Calculated properties

[HSE06 hybrid DFT] rutile tin dioxide, In dopant on a Sn site (In_{Sn}), charge 0, spin 1/2, about Cs symmetry, nucleus: Sn with 6 O at 2.06 to 2.08 Å, 3.69 Å from the atom with the most spin (remark: the isotropic part lacks core polarization): A(¹¹⁹Sn) principal value (smallest in magnitude) = 10.7 MHz, intermediate-magnitude principal component of the tin-119 hyperfine interaction = 12.0 MHz, principal ¹¹⁹Sn hyperfine coupling constant of largest magnitude = 12.3 MHz